Formula & Symmetry & System & Theory & Result \\
\hline
Fe3In & P63/mmc & 120-degree spin ordering & PBEsol & total magnetic moment per atom 0.00 μB per atom \\
GaSbSe & Cm & - & rev-vdW-DF2 & electron band mass 0.19 m_0 \\
Sc4AuAg2Al & R-3m & - & HSE06 & elastic constant C33 178.0 GPa; elastic constant C44 37.66 GPa; Poisson's ratio from the Hill-averaged bulk and shear moduli 0.303; polycrystalline longitudinal elastic wave velocity v_l 4.749 km s⁻¹; aggregate shear-wave velocity V_S 2.523 km s⁻¹; Debye temperature Θ_D from the average sound velocity 309.8 K \\
Sc2Si4O11 & P-1 & under an applied pressure of 3 GPa & HSE06+D3(BJ) & theoretical band-gap energy 6.03 eV \\